baddeleyite-type HfO2, niobium-vacancy pair (Nb(Hf)–V(O)), charge 0, spin 1/2, on the O site with 4 Hf at a mean 2.20 Å, about C1 symmetry, nucleus: Nb with 6 O at 2.04 to 2.24 Å, part of the defect and with the most spin; DD-PBE0 on HSE06 geometries (remark: transition-metal guests' couplings missed their lab check; the orbital term is left out, and may be large); anisotropic hyperfine constant b of ⁹³Nb (A∥ = a + 2b): -92.1 MHz